Q: What does DFT-LDA give for Co₃SSe₂ [P4/nmm] (remark: doubtful)?
A: The electronic density of states near the Fermi level (within about 0.4 eV) is 1.000 states/eV per atom and the spin polarisation near the Fermi level is 6.15 %.

Q: What does optB88-vdW give for NbMo₂WSe₈ [Pmm2] (ε_biax = -1.5% in the (010) plane)?
A: The electronic density of states near the Fermi level (within about 0.4 eV) is 0.341 states/eV per atom.

Task: estimate the GGA-PBEsol result for MgLi₂P [Pnma].
Answer: electronic density of states near the Fermi level (within about 0.4 eV) 0.297 states/eV per atom and max. Γ phonon freq. (computed cell) 429.8 1/cm

Q: What does GGA-PBEsol give for Hf₃AlC₂ [P6₃/mmc] (at the lattice parameters of Ti₃AlC₂)?
A: The electronic density of states near the Fermi level (within about 0.4 eV) is 0.300 states/eV per atom, the GH is 179.8 GPa, the Young's modulus (Voigt–Reuss–Hill average) is 455.7 GPa, the elastic constant C11 is 562.4 GPa, the elastic constant C12 is 213.1 GPa and the elastic constant C13 is 217.1 GPa.